Calculated properties

When a surface Al atom (bonded to 3 O, and to Cl of the adsorbate; 0.4 Å above the adsorbate-free surface's top heavy atom; one of 3 alike) beside intact adsorbed GaCl3 on clean (0001)-oriented α-Al₂O₃ surface (surface coverage 0.73 nm⁻²) is calculated with r2SCAN ΔSCF on r2SCAN+rVV10 geometries (remark: its lab check passed, but had no case like this), the Al 2p3/2 relative binding energy (substrate line set to zero) is 0.42 eV, the initial-state contribution to the Al 2p3/2 core-level shift relative to the substrate peak is 0.15 eV and the screening component of the substrate-referenced aluminum 2p3/2 binding-energy shift is 0.27 eV.